CdPb2O2Cl2 in C2/m, no. 12, holes / HSE06 with spin–orbit coupling / absolute Seebeck coefficient S(T = 900 K) at doping level N = 1e+18 cm⁻³: 736 uV/K / absolute Seebeck coefficient S(T = 900 K) at doping level N = 1e+19 cm⁻³: 538 uV/K / absolute Seebeck coefficient S(T = 900 K) at doping level N = 1e+20 cm⁻³: 343 uV/K / absolute Seebeck coefficient S(T = 900 K) at doping level N = 1e+21 cm⁻³: 161 uV/K
Cu2ZrTeS2 in C2/m, electrons / r²SCAN with spin–orbit coupling (remark: The undoped crystal's own electrons and holes change the coefficient by 10 μV/K or more up to 10¹⁸ per cm³ at 300 K, up to 10¹⁹ at 600 K and up to 10²⁰ at 900 K, and the second set's often at heavier doping and lower temperature too. Those values, of which some even have their sign reversed, hang on the gap, and on giving electrons and holes the same relaxation time. r2SCAN usually makes a gap too narrow. HSE06 gives these bands a gap of 0.65 eV) / absolute Seebeck coefficient S(T = 900 K) at doping level N = 1e+18 cm⁻³: 111 uV/K / absolute Seebeck coefficient S(T = 900 K) at doping level N = 1e+19 cm⁻³: 56 uV/K / absolute Seebeck coefficient S(T = 900 K) at doping level N = 1e+20 cm⁻³: -187 uV/K / absolute Seebeck coefficient S(T = 900 K) at doping level N = 1e+21 cm⁻³: -72 uV/K
1T-ZrSe2, holes / r²SCAN with spin–orbit coupling (remark: The undoped crystal's own electrons and holes change the coefficient by 10 μV/K or more up to 10¹⁹ per cm³ at 600 K and up to 10¹⁹ at 900 K, and the second set's often at heavier doping and lower temperature too. Those values hang on the gap, and on giving electrons and holes the same relaxation time. r2SCAN usually makes a gap too narrow. HSE06 gives these bands a gap of 0.80 eV) / absolute Seebeck coefficient S(T = 900 K) at doping level N = 1e+18 cm⁻³: 10 uV/K / absolute Seebeck coefficient S(T = 900 K) at doping level N = 1e+19 cm⁻³: 172 uV/K / absolute Seebeck coefficient S(T = 900 K) at doping level N = 1e+20 cm⁻³: 249 uV/K / absolute Seebeck coefficient S(T = 900 K) at doping level N = 1e+21 cm⁻³: 97 uV/K
ordered InSb0.5P0.5 in I-42d, no. 122, holes / r²SCAN with spin–orbit coupling (remark: The undoped crystal's own electrons and holes change the coefficient by 10 μV/K or more up to 10¹⁸ per cm³ at 600 K and up to 10¹⁹ at 900 K, and the second set's often at heavier doping and lower temperature too. Those values, of which some even have their sign reversed, hang on the gap, and on giving electrons and holes the same relaxation time. r2SCAN usually makes a gap too narrow. HSE06 gives these bands a gap of 0.69 eV) / absolute Seebeck coefficient S(T = 900 K) at doping level N = 1e+18 cm⁻³: -49 uV/K / absolute Seebeck coefficient S(T = 900 K) at doping level N = 1e+19 cm⁻³: 379 uV/K / absolute Seebeck coefficient S(T = 900 K) at doping level N = 1e+20 cm⁻³: 237 uV/K / absolute Seebeck coefficient S(T = 900 K) at doping level N = 1e+21 cm⁻³: 104 uV/K
BaTiV2O8 in P-3m1, electrons / r²SCAN with spin–orbit coupling / absolute Seebeck coefficient S(T = 900 K) at doping level N = 1e+18 cm⁻³: -748 uV/K / absolute Seebeck coefficient S(T = 900 K) at doping level N = 1e+19 cm⁻³: -550 uV/K / absolute Seebeck coefficient S(T = 900 K) at doping level N = 1e+20 cm⁻³: -353 uV/K / absolute Seebeck coefficient S(T = 900 K) at doping level N = 1e+21 cm⁻³: -165 uV/K
Sn2ZnCdAs4 in I-4, no. 82, conduction electrons / r²SCAN with spin–orbit coupling (remark: The undoped crystal's own electrons and holes change the coefficient by 10 μV/K or more up to 10¹⁸ per cm³ at 600 K and up to 10¹⁸ at 900 K, and the second set's often at heavier doping and lower temperature too. Those values hang on the gap, and on giving electrons and holes the same relaxation time. r2SCAN usually makes a gap too narrow. HSE06 gives these bands a gap of 0.45 eV) / absolute Seebeck coefficient S(T = 900 K) at doping level N = 1e+18 cm⁻³: -81 uV/K / absolute Seebeck coefficient S(T = 900 K) at doping level N = 1e+19 cm⁻³: -103 uV/K
TiO2 in Pnma, no. 62, conduction electrons / r²SCAN with spin–orbit coupling / absolute Seebeck coefficient S(T = 900 K) at doping level N = 1e+18 cm⁻³: -800 uV/K / absolute Seebeck coefficient S(T = 900 K) at doping level N = 1e+19 cm⁻³: -601 uV/K / absolute Seebeck coefficient S(T = 900 K) at doping level N = 1e+20 cm⁻³: -403 uV/K / absolute Seebeck coefficient S(T = 900 K) at doping level N = 1e+21 cm⁻³: -209 uV/K
AlLiNa2P2 in Cmce, no. 64, holes / HSE06 with spin–orbit coupling / absolute Seebeck coefficient S(T = 900 K) at doping level N = 1e+18 cm⁻³: 756 uV/K / absolute Seebeck coefficient S(T = 900 K) at doping level N = 1e+19 cm⁻³: 557 uV/K / absolute Seebeck coefficient S(T = 900 K) at doping level N = 1e+20 cm⁻³: 360 uV/K / absolute Seebeck coefficient S(T = 900 K) at doping level N = 1e+21 cm⁻³: 165 uV/K
K2MgN4H8 in P21/c, no. 14, holes / r²SCAN with spin–orbit coupling (remark: The holes are so heavy that they may hop rather than move in bands, which the calculation assumes) / absolute Seebeck coefficient S(T = 900 K) at doping level N = 1e+18 cm⁻³: 816 uV/K / absolute Seebeck coefficient S(T = 900 K) at doping level N = 1e+19 cm⁻³: 617 uV/K / absolute Seebeck coefficient S(T = 900 K) at doping level N = 1e+20 cm⁻³: 418 uV/K / absolute Seebeck coefficient S(T = 900 K) at doping level N = 1e+21 cm⁻³: 215 uV/K
LiSi2B in P42/nmc, holes / r²SCAN with spin–orbit coupling / absolute Seebeck coefficient S(T = 900 K) at doping level N = 1e+18 cm⁻³: 554 uV/K / absolute Seebeck coefficient S(T = 900 K) at doping level N = 1e+19 cm⁻³: 365 uV/K / absolute Seebeck coefficient S(T = 900 K) at doping level N = 1e+20 cm⁻³: 222 uV/K / absolute Seebeck coefficient S(T = 900 K) at doping level N = 1e+21 cm⁻³: 147 uV/K
Ca2LaSbO6 in P21/c, holes / HSE06 with spin–orbit coupling / absolute Seebeck coefficient S(T = 900 K) at doping level N = 1e+18 cm⁻³: 809 uV/K / absolute Seebeck coefficient S(T = 900 K) at doping level N = 1e+19 cm⁻³: 611 uV/K / absolute Seebeck coefficient S(T = 900 K) at doping level N = 1e+20 cm⁻³: 413 uV/K / absolute Seebeck coefficient S(T = 900 K) at doping level N = 1e+21 cm⁻³: 221 uV/K
W2CuYO8 in P-1, no. 2, conduction electrons / r²SCAN with spin–orbit coupling (remark: The undoped crystal's own electrons and holes change the coefficient by 10 μV/K or more up to 10¹⁸ per cm³ at 900 K, and the second set's often at heavier doping and lower temperature too. Those values hang on the gap, and on giving electrons and holes the same relaxation time. r2SCAN usually makes a gap too narrow. HSE06 gives these bands a gap of 2.35 eV) / absolute Seebeck coefficient S(T = 900 K) at doping level N = 1e+18 cm⁻³: -714 uV/K / absolute Seebeck coefficient S(T = 900 K) at doping level N = 1e+19 cm⁻³: -552 uV/K / absolute Seebeck coefficient S(T = 900 K) at doping level N = 1e+20 cm⁻³: -355 uV/K / absolute Seebeck coefficient S(T = 900 K) at doping level N = 1e+21 cm⁻³: -162 uV/K
AlRhF6 in R-3, holes / r²SCAN with spin–orbit coupling (remark: The holes are so heavy that they may hop rather than move in bands, which the calculation assumes) / absolute Seebeck coefficient S(T = 900 K) at doping level N = 1e+18 cm⁻³: 894 uV/K / absolute Seebeck coefficient S(T = 900 K) at doping level N = 1e+19 cm⁻³: 696 uV/K / absolute Seebeck coefficient S(T = 900 K) at doping level N = 1e+20 cm⁻³: 497 uV/K / absolute Seebeck coefficient S(T = 900 K) at doping level N = 1e+21 cm⁻³: 298 uV/K
K3NO4 in Pnma, electrons / HSE06 with spin–orbit coupling / absolute Seebeck coefficient S(T = 900 K) at doping level N = 1e+18 cm⁻³: -563 uV/K / absolute Seebeck coefficient S(T = 900 K) at doping level N = 1e+19 cm⁻³: -366 uV/K / absolute Seebeck coefficient S(T = 900 K) at doping level N = 1e+20 cm⁻³: -180 uV/K
GaNa5Ge2 in P21/m, no. 11, holes / r²SCAN with spin–orbit coupling (remark: The undoped crystal's own electrons and holes change the coefficient by 10 μV/K or more up to 10¹⁹ per cm³ at 600 K and up to 10²⁰ at 900 K, and the second set's often at heavier doping and lower temperature too. Those values, of which some even have their sign reversed, hang on the gap, and on giving electrons and holes the same relaxation time. r2SCAN usually makes a gap too narrow. HSE06 gives these bands a gap of 0.38 eV) / absolute Seebeck coefficient S(T = 900 K) at doping level N = 1e+18 cm⁻³: -187 uV/K / absolute Seebeck coefficient S(T = 900 K) at doping level N = 1e+19 cm⁻³: -15 uV/K / absolute Seebeck coefficient S(T = 900 K) at doping level N = 1e+20 cm⁻³: 338 uV/K / absolute Seebeck coefficient S(T = 900 K) at doping level N = 1e+21 cm⁻³: 177 uV/K
CdMgTeSe in R3m, no. 160, conduction electrons / r²SCAN with spin–orbit coupling / absolute Seebeck coefficient S(T = 900 K) at doping level N = 1e+18 cm⁻³: -412 uV/K / absolute Seebeck coefficient S(T = 900 K) at doping level N = 1e+19 cm⁻³: -222 uV/K / absolute Seebeck coefficient S(T = 900 K) at doping level N = 1e+20 cm⁻³: -83 uV/K